{"compound": "double perovskite Sr2AlTaO6", "space_group": "Fm-3m", "system": "-2.4% uniaxial strain along [001]", "method": "BEEF-vdW", "lowest optical phonon at the zone centre (negative if imaginary) [cm⁻¹]": -45.65}
{"compound": "PtAl3", "space_group": "Pm-3m", "method": "PET-OMAD-S (machine-learned potential)", "energy of formation [eV/atom]": -0.48}
{"compound": "Mg2In2Se5", "space_group": "P-3m1", "method": "rev-vdW-DF2", "mean electron mass [m_e]": 0.09}
{"compound": "InSb3STe5", "space_group": "Pm", "method": "rVV10", "lowest optical phonon at the zone centre (negative if imaginary) [cm⁻¹]": 33.38}
{"compound": "Sr3NF3", "space_group": "P21/m", "method": "MS1", "remark": "doubtful: it includes the strain energy of another functional's geometry", "energy of formation [eV/atom]": -2.73}
{"compound": "Zr6Ag3AlIn2", "space_group": "Cmmm", "method": "r2SCAN", "density [g/cm³]": 7.670, "mean distance to the nearest neighbour [Å]": 3.018, "lattice constant a [Å]": 4.400, "lattice constant b [Å]": 13.20, "lattice constant c [Å]": 8.408, "mean distance from Al to its 12 nearest neighbours [Å]": 3.070}
{"compound": "Sc2CuRh3Si4", "space_group": "C222", "method": "LAK", "density of states within about 0.4 eV of the Fermi level [states/eV per atom]": 0.405}
{"compound": "RbCsGaF5", "space_group": "Pmmm", "method": "r2SCAN", "static permittivity": 5.6}